{"formula": "LaNiNH", "sg": "Pmmm", "xc": "r2SCAN meta-GGA", "lowest optical vibration at Γ [cm⁻¹]": -34, "highest vibration at Γ, without the longitudinal shift [cm⁻¹]": 1154}